Within HSE06 + SOC, hole-type charge carriers in SrZnSi (#194) is found to have a Seebeck coefficient at 600 K (doping 1e+18 per cm³) of -5 μV/K, a Seebeck coefficient at 600 K (doping 1e+19 per cm³) of -4 μV/K, a Seebeck coefficient at 600 K (doping 1e+20 per cm³) of 7 μV/K and a Seebeck coefficient at 600 K (doping 1e+21 per cm³) of 31 μV/K.

Electron transport in LiCa3SbO6 (#167) was studied in HSE06 + SOC, where its Seebeck coefficient at 600 K (doping 1e+18 per cm³) equals -477 μV/K, its Seebeck coefficient at 600 K (doping 1e+19 per cm³) equals -282 μV/K and its Seebeck coefficient at 600 K (doping 1e+20 per cm³) equals -112 μV/K.